{"formula": "BaTiO3", "sg": "Cmc21", "xc": "r2SCAN, for one domain at 0 K", "absolute c-axis piezoelectric strain coefficient d_33 [pC/N]": 12.2}
{"formula": "CdBaGeS4", "sg": "Ama2", "xc": "r2SCAN+rVV10, for one domain at 0 K", "absolute c-axis piezoelectric strain coefficient d_33 [pC/N]": 0.0}